At the r2SCAN level, HZO [P2/c, #13] shows an E_f of -3.74 eV per atom.

According to r²SCAN+U, NiGa2O4 [Imma] has a bulk elastic modulus of 212 GPa.

At the r2SCAN level, the (10-12) surface of Sr10O(AsO4)6 [P-6] (remark: perhaps lowered by a distortion) shows a specific surface energy of 0.78 J/m^2.

According to r²SCAN+rVV10, CaYGaGeO6 [I41/a, #88] has a mass density of 5.01 g/cc, a decomposition energy ΔE_d (compound minus competing phases) of 10 meV/atom and an atomisation energy per atom of 5.93 eV per atom.

According to r2SCAN, Ni2GaSi [Fm-3m] has a mass density of 7.86 g/cc, an atomisation energy per atom of 4.53 eV per atom and a Fermi-level density of states of 0.293 per eV per atom.

At the HSE06 level, Cu2B2O5 [P-1, #2] shows a computed band gap of 3.79 eV.

According to r2SCAN, W14Os3Ir15 [P21/m, #11] has a mass density of 21.18 g/cc, a decomposition energy ΔE_d (compound minus competing phases) of 35 meV/atom, an atomisation energy per atom of 7.85 eV per atom and a Fermi-level density of states of 0.57 per eV per atom.

At the RPBE level, the (311) facet of Ni2InO4 [Fd-3m, #227] shows an E_ads(H) from RPBE of -1.10 eV.

According to r2SCAN, CoRuAu4Al3 [Cmcm] has a magnetic moment of 0.00 Bohr magnetons per atom.

According to HSE06, AgBeGaTe3 [Cm, #8] has a computed lowest direct bandgap of 0.76 eV and a computed band gap with SOC of 0.66 eV.

According to HSE06, lanthanum tantalate [P2/c, #13] has a computed band gap of 5.55 eV.

At the rev-vdW-DF2 level, TiNb2MoO10 [P21/m] shows a mass density of 4.24 g/cc and a decomposition energy ΔE_d (compound minus competing phases) of 42 meV/atom.

At the r²SCAN+rVV10 level, the (101) facet of thallium tetrachlorozincate [Pnma, #62] shows a specific surface energy of 0.23 J/m^2.

According to r2SCAN, Ca2BeZn3P4 [P-3m1, #164] has a computed band gap of 0.99 eV.

At the the study of doping limits (r²SCAN+rVV10, against HSE06's band edges) level, Hg3ZnTe4 [I-42m] shows a Fermi-level limit for hole doping, measured upward from the top of the valence band of -0.44 eV and an n-type pinning energy below the CBM of -0.31 eV.

At the r2SCAN level, Pa2MnCo5B2 [P4/mbm, #127] shows a cell volume per atom of 12.8 A^3/atom.

At the PBEsol level, TaNb11Si11B [Amm2, #38] shows a magnetic moment of 0.00 Bohr magnetons per atom.

At the r²SCAN+rVV10 level, TlHo2(AsO4)3 [I41/a, #88] shows an E_f of -2.21 eV per atom.

At the r2SCAN level, the (20-1) facet of Li6InSn8Br24 [C2, #5] (remark: perhaps lowered by a distortion) shows a specific surface energy of 0.09 J/m^2.

According to r2SCAN, the (10-17) facet of Hf2Zr5B4N4 [R3m, #160] has a specific surface energy of 2.43 J/m^2.

According to r2SCAN, Zr2GeSeS4 [Pnma] has an E_f of -1.39 eV per atom.

According to r²SCAN+rVV10, neutral Vac_{S} in Ba3PoS2 [P63/mmc, #194] has a change in total supercell magnetisation on introducing a vacancy of 0.00 μB.

At the DD-r²SCANH with spin-orbit coupling level, MgIn2SnN4 [Pc, #7] shows a bandgap difference (lowest direct − fundamental, DD-r2SCANH) of 0.00 eV.

According to HSEsol, BiIn15Se8S16 [Cm] has a cell volume per atom of 30.6 A^3/atom.